First-principles data

r2SCAN run on Σ19 (116)[1-10] symmetric tilt grain boundary in CsCl-type RuAl finished: shortest Al–Al interatomic distance = 2.67 angstrom, shortest Al-Ru contact = 2.38 angstrom, shortest Ru–Ru interatomic distance = 2.54 angstrom